Compound	Space group	System	Functional	Remark	Result
HfZrO4	Cmmm	Li on Zr's site	r2SCAN with HSE06 band edges	a further charge may be stable	highest stable defect charge state 2 e; lowest stable defect charge state -3 e
rhombohedral dibismuth triselenide	R-3m	Sn incorporated on the Bi sublattice (Sn_Bi)	HSE06	a further charge may be stable; this method missed its lab check	highest stable defect charge state 1 e; lowest stable defect charge state -1 e
alpha-gallium sesquioxide	-	Ar interstitial (Arᵢ)	DD-RSH-CAM	the carriers may be the host's own; a lower state may be missing; the guest may have taken a host atom's site; a further charge may be stable; this method missed its lab check	highest stable defect charge state 4 e
rhombohedral dibismuth tritelluride	-	Hf incorporated on the Bi sublattice (Hf_Bi)	HSE06	a further charge may be stable; this method missed its lab check	highest stable defect charge state 1 e; lowest stable defect charge state 0.00 e
Ga₇AlAs₈	F-43m	Re incorporated on the Ga sublattice (Re_Ga), alloy with ordered site occupancy, 4a crystallographic site with 4 adjacent arsenic atoms, 2.46 Å away on average	DD-RSH-CAM	-	highest stable defect charge state 1 e
GaAl₃P₄	P-43m	Zn incorporated on the Ga sublattice (Zn_Ga), ordered phase of the alloy	DD-RSH-CAM	a further charge may be stable; this method missed its lab check	highest stable defect charge state 0.00 e; lowest stable defect charge state -1 e
Aurivillius-phase SrBi2Ta2O9	Cmc21	Hf on Sr's site	DD-RSH-CAM	a further charge may be stable	highest stable defect charge state 2 e; lowest stable defect charge state 0.00 e
magnesium aluminium oxide spinel	Fd-3m	Nb incorporated on the Mg sublattice (Nb_Mg)	r2SCAN with HSE06 band edges	a further charge may be stable	highest stable defect charge state 3 e
Zn2SnO4	P4122	Re on Sn's site	HSE06	-	highest stable defect charge state 3 e; lowest stable defect charge state 0.00 e
cubic gallium(III) antimonide	-	Re incorporated on the Ga sublattice (Re_Ga)	HSE06	a charge may not be stable	highest stable defect charge state 0.00 e; lowest stable defect charge state -1 e
Zn4SeS3	P-43m	interstitial B, an ordered alloy	DD-RSH-CAM	a lower state may be missing; a further charge may be stable; this method missed its lab check	highest stable defect charge state 3 e; lowest stable defect charge state -1 e
InAl₃As₄	P-43m	Si incorporated on the As sublattice (Si_As), ordered phase of the alloy	DD-RSH-CAM	a further charge may be stable; this method missed its lab check	highest stable defect charge state 0.00 e; lowest stable defect charge state -1 e